First-principles data

With PBEsol, we obtain for the (100) surface of Sc2ZnAl2 (P4/mbm) (13.1 Å film) a density of electronic states g(E) within roughly 0.2 eV on either side of the Fermi level of 0.803 states/eV per atom.
Calculations on the (110) surface plane of Sc₃Ir₂Cu (P4/mmm, no. 123) (t_film = 6.7 Å) with PBEsol yield a density of electronic states g(E) within roughly 0.2 eV on either side of the Fermi level of 0.619 states/eV per atom.
With r²SCAN+SOC, we obtain for the (101̄0) surface plane of NbV₂ (P6₃/mmc, no. 194) (t_film = 4.4 Å) a density of electronic states g(E) within roughly 0.2 eV on either side of the Fermi level of 1.634 states/eV per atom.
With r²SCAN, we obtain for the (101̄0) surface plane of Zr₃Ti₃GeSi₂ (P6̄2m, no. 189) (t_film = 18.2 Å) a density of electronic states g(E) within roughly 0.2 eV on either side of the Fermi level of 0.785 states/eV per atom.
With r²SCAN, we obtain for the (110) surface of MgSc2Hf (P4/mmm) (9.0 Å film) a density of electronic states g(E) within roughly 0.2 eV on either side of the Fermi level of 1.040 states/eV per atom.
With r²SCAN, we obtain for the (010) surface plane of NbWAl₆ (C2/m, no. 12) (t_film = 9.7 Å) a density of electronic states g(E) within roughly 0.2 eV on either side of the Fermi level of 0.281 states/eV per atom.
With vdW-DF2, we obtain for the (100) surface of CoPt8 (I4/mmm) (4.1 Å film) a density of electronic states g(E) within roughly 0.2 eV on either side of the Fermi level of 1.829 states/eV per atom and a maximum spin magnetic moment on a single atom of 1.887 μ_B.
With HSE06, we obtain for the (100) surface plane of CaNiGe (P4/nmm, no. 129) (t_film = 8.3 Å) a density of electronic states g(E) within roughly 0.2 eV on either side of the Fermi level of 0.462 states/eV per atom.
Calculations on Mg₂YPd₄Al (R3̄m, no. 166) with vdW-DF2 yield a density of electronic states g(E) within roughly 0.2 eV on either side of the Fermi level of 0.420 states/eV per atom.
With HSE06, we obtain for the (100) surface plane of Au₆CuIn₂ (P4₂/mnm, no. 136) (t_film = 8.8 Å) a density of electronic states g(E) within roughly 0.2 eV on either side of the Fermi level of 0.295 states/eV per atom.
Calculations on V₂Pt₃ (I4/mmm, no. 139) with r²SCAN yield a density of electronic states g(E) within roughly 0.2 eV on either side of the Fermi level of 0.677 states/eV per atom.
Calculations on In2Sb2Se3Te3 (P1) with r²SCAN+D3(BJ) yield a density of electronic states g(E) within roughly 0.2 eV on either side of the Fermi level of 0.238 states/eV per atom.
With r²SCAN, we obtain for the (11-20) surface of LaRhP (P63/mmc) (8.2 Å film) a density of electronic states g(E) within roughly 0.2 eV on either side of the Fermi level of 0.866 states/eV per atom.
With HSE06, we obtain for the (110) surface plane of ZrV₄Ru₅ (P4/mmm, no. 123) (t_film = 6.3 Å) a density of electronic states g(E) within roughly 0.2 eV on either side of the Fermi level of 0.564 states/eV per atom.
Calculations on a (001) film of Ir₂NiGe₄ (thickness: approx. 11 Å, indexing: ordered cell, substitution: Pt for outermost Ir) with PBEsol yield a density of electronic states g(E) within roughly 0.2 eV on either side of the Fermi level of 0.419 states/eV per atom.
With vdW-DF3-opt2, we obtain for the (10-10) surface of Hf3Ti3Ge2Si (P-62m) (18.1 Å film) a density of electronic states g(E) within roughly 0.2 eV on either side of the Fermi level of 0.767 states/eV per atom.
With HSE06, we obtain for a (010) film of Y6C2NTe3 (about 11 Å thick ({11-20} on the underlying hexagonal axes), with Se for the outermost Te) a density of electronic states g(E) within roughly 0.2 eV on either side of the Fermi level of 0.369 states/eV per atom.
With r²SCAN, we obtain for the (110) surface plane of Sc₄ZrPd₅ (P4/mmm, no. 123) (t_film = 4.6 Å) a density of electronic states g(E) within roughly 0.2 eV on either side of the Fermi level of 0.840 states/eV per atom.
Calculations on PtNi₂CuAl₂ (P4mm, no. 99) with r²SCAN yield a density of electronic states g(E) within roughly 0.2 eV on either side of the Fermi level of 0.457 states/eV per atom.
Calculations on the (110) surface of Pt2ZnSi2 (C2/m) (16.5 Å film) with HSE06 yield a density of electronic states g(E) within roughly 0.2 eV on either side of the Fermi level of 0.177 states/eV per atom.
Calculations on the (101) surface of Sc2Ge (P4/nmm) (10.6 Å film) with HSE03 yield a density of electronic states g(E) within roughly 0.2 eV on either side of the Fermi level of 0.855 states/eV per atom.
With LDA, we obtain for the (100) surface of SrLa2Sn2 (P4/mbm) (4.5 Å film) a density of electronic states g(E) within roughly 0.2 eV on either side of the Fermi level of 1.191 states/eV per atom.
With AM05, we obtain for the (110) surface plane of MgSc₂Zn (P4mm, no. 99) (t_film = 6.6 Å) a density of electronic states g(E) within roughly 0.2 eV on either side of the Fermi level of 1.117 states/eV per atom.
With PBEsol, we obtain for the (11-20) surface of La2PtAl (R3m) (9.1 Å film) a density of electronic states g(E) within roughly 0.2 eV on either side of the Fermi level of 0.970 states/eV per atom.
With PBEsol, we obtain for a (010) film of TiRh₂ (≈8-Å-thick layer) a density of electronic states g(E) within roughly 0.2 eV on either side of the Fermi level of 0.804 states/eV per atom.
With PBEsol, we obtain for the (101̄0) surface plane of Zr₂NiZn₃ (P6₃/mmc, no. 194) (t_film = 13.2 Å) a density of electronic states g(E) within roughly 0.2 eV on either side of the Fermi level of 0.996 states/eV per atom.
With N12, we obtain for the (101) surface of V8Sn (I4/mmm) (8.6 Å film) a density of electronic states g(E) within roughly 0.2 eV on either side of the Fermi level of 1.230 states/eV per atom.
With LDA, we obtain for PdZn3 (Pm-3m) a density of electronic states g(E) within roughly 0.2 eV on either side of the Fermi level of 0.289 states/eV per atom and a mean Fermi velocity ⟨v_F⟩ of 11.71 10⁵ m/s.
With HSE06, we obtain for LaPt₂Ge (Cmcm, no. 63) a density of electronic states g(E) within roughly 0.2 eV on either side of the Fermi level of 0.522 states/eV per atom.
With HSE06, we obtain for the (100) surface of CeCoGe3 (I4mm) (10.6 Å film) (remark: doubtful) a density of electronic states g(E) within roughly 0.2 eV on either side of the Fermi level of 0.460 states/eV per atom.
Calculations on a (11-20) film of Ti₂InN (thickness: approx. 9 Å, indexing: ordered cell, substitution: Tl for outermost In) with HSE06 yield a density of electronic states g(E) within roughly 0.2 eV on either side of the Fermi level of 0.360 states/eV per atom.
With r²SCAN, we obtain for the (110) surface plane of Pt₅Cu (C2/m, no. 12) (t_film = 10.7 Å) a density of electronic states g(E) within roughly 0.2 eV on either side of the Fermi level of 1.186 states/eV per atom.